Computed values

[r2SCAN+rVV10] P4̄m2 InGaP₂(112) [zincblende (110)] covered by P4̄m2 Si₃Ge(112) [diamond structure (110)]: interface separation energy = 2.43 J m-2, closest atomic contact across the interface = 2.28 angstrom, dipole potential step across the interface = 0.210 eV
[r2SCAN+rVV10] R3m GeTe(112̄0) covered by Ia3̄ Y₂O₃(110): interface separation energy = 0.816 J m-2, closest atomic contact across the interface = 1.84 angstrom, dipole potential step across the interface = -1.92 eV